First-principles data

We ran HSE06 on Ag$_3$As$_4$LiSr$_4$ (I-42m, tetragonal) and found that its ΔE$_f$ is -0.91 eV/atom.
When IrPtW$_2$ (Pmmm, orthorhombic) is calculated with vdW-DF-cx, the ΔE$_f$ is -0.26 eV/atom.
When trigonal TiWNbC₃ (P3m1, #156) is calculated with r²SCAN, the ΔE$_f$ is -0.57 eV/atom.
When CSi (I2$_1$2$_1$2$_1$, orthorhombic) is calculated with HSE06 (remark: doubtful: it includes the strain energy of another functional's geometry), the ΔE$_f$ is 0.62 eV/atom. Experimentally, CSi (phase not stated) has a formation enthalpy of -15 kcal/mol (298 K).
When AlO$_8$ScTa$_2$ (Cmmm, orthorhombic) is calculated with WC, the ΔE$_f$ is -3.24 eV/atom.
We ran LDA on monoclinic LuAlCl₆ (C2, #5) (remark: doubtful: it includes the strain energy of another functional's geometry) and found that its ΔE$_f$ is -2.08 eV/atom.
When NbSi$_6$TaZr (P2, monoclinic) is calculated with SCAN+rVV10 (remark: doubtful: it includes the strain energy of another functional's geometry), the ΔE$_f$ is -0.50 eV/atom.
We ran OFR2 on GeNNiSr (P4/nmm, tetragonal) (remark: doubtful: it includes the strain energy of another functional's geometry) and found that its ΔE$_f$ is -0.68 eV/atom.
We ran PBEsol on CaO$_6$PbTi$_2$ (Amm2, orthorhombic) and found that its ΔE$_f$ is -2.83 eV/atom.
We ran HSE06 on AgO$_3$Ta (R-3c, rhombohedral) and found that its ΔE$_f$ is -2.09 eV/atom.
When ordered CdCuSi$_{0.5}$Ge$_{0.5}$ (P-6m2, hexagonal) is calculated with r²SCAN (remark: doubtful: it relaxed to a cell whose proportions differ from the given one's by over 8%), the ΔE$_f$ is 0.24 eV/atom.
When BiCa$_2$O$_6$Sb (C2/m, monoclinic) is calculated with r²SCAN, the ΔE$_f$ is -2.21 eV/atom.